Task: estimate the r2SCAN result for orthorhombic HfRh₂ (space group #62).
Answer: volume 15.8 A^3/atom